gaseous WO2Me2⁺, doublet, cation of: dimethyldioxotungsten / ωB97X-D3(BJ) / Hirshfeld charge on W 0.96 e / Hirshfeld charge on each O atom -0.22 e / min. Hirshfeld charge per Me ligand 0.09 e / max. Hirshfeld charge on one Me ligand 0.39 e / Hirshfeld spin density on W 0.17 / Hirshfeld ρ_s per O atom 0.05
gaseous CF3CF2CH3⁺, doublet, cation of: 1,1,1,2,2-pentafluoropropane / ωB97X-D3(BJ) / zero-point energy correction 1.736 eV
methylated amorphous SiO2 (a model of SiOCH), with 2.8 Si-CH3 and 1.4 OH per nm², reaction O-H* + SiH2(NEt2)2 → O-SiH(NEt2)2* + H2 (SiH2(NEt2)2 = bis(diethylamino)silane), 1.45 nm² cell, gas at 10 Pa / transition-state theory on optB88-vdW//r2SCAN+rVV10 (remark: r2SCAN+rVV10 missed its lab check on sticking probabilities; one patch of a glass that a learned potential made; the slab may have a lower form; with estimated vibrations) / log10(k/s⁻¹) from the adsorbed state at 250 °C -2.5
a-InGaZnO4 (low density, 5.53 g/cc), In atom (bonded to 4 O; to 5 O without the defect; 2.06 Å from the defect) at an O vacancy (charge +2; the missing O was bonded to 1 In and 2 Ga; nearest metals In at 2.1 Å, Ga at 2.6 Å, Ga at 2.6 Å, In at 3.3 Å and Zn at 3.4 Å) / r2SCAN (remark: not checked against measurements; a learned potential made the glass; without the cell's charged background, about 0.2 eV higher per unit of positive charge; with the core hole its sign may differ) / initial-state In 1s binding energy relative to the average for indium in the defect-free film 0.82 eV / initial-state In 1s core-level shift (CLS) from the same atom's binding energy in the pristine structure 0.43 eV